Computed values

## usovite-type V$_2$CoCaBa$_2$F$_{14}$
Boltzmann equation in r²SCAN+U results
remark: without scattering by spins
r2SCAN+U anisotropy ratio (max/min) of the lattice thermal conductivity at 300 K: 1.35
lattice thermal conductivity κ$_l$ along the lowest-conductivity direction, calculated with r²SCAN+U at 300 K: 1.07 W/mK
r2SCAN+U BTE lattice thermal conductivity κ$_{lat}$ at 300 K, averaged over x, y and z: 1.26 W/mK